First-principles data

Within r2SCAN+D3(BJ), a sheet of Hf2SnS4Se2 (Cm, No. 8) (2L) (remark: doubtful) is found to have an EA of 5.37 eV.

Within HSE12, SrIn2I4 (100) (C2/m, No. 12) (12.2 Å thin film) is found to have an EA of 2.90 eV.

BaFeO6I (11-20) (P312, No. 149) (7.9 Å thin film) was studied in DFT (PBEsol) (remark: not the ground state), where its EA equals 5.36 eV.

Ga4AlP3As2 (11-20) (R3m, No. 160) (5.9 Å thin film) was studied in r2SCAN+SOC, where its EA equals 4.90 eV.

Within r2SCAN meta-GGA, K2TlBr3 (001) (Immm, No. 71) (7.0 Å thin film) is found to have an EA of 1.24 eV.

Within MS-B86bl, SrSnS2 (110) (Pmn21, No. 31) (11.7 Å thin film) is found to have an EA of 2.33 eV.

YHOS (010) (P21/m, No. 11) (3.9 Å thin film) was studied in SCAN+rVV10, where its EA equals 1.81 eV.

Within r2SCAN+rVV10, CsBr3 (010) (Pnma, No. 62) (16.4 Å thin film) is found to have an EA of 3.81 eV.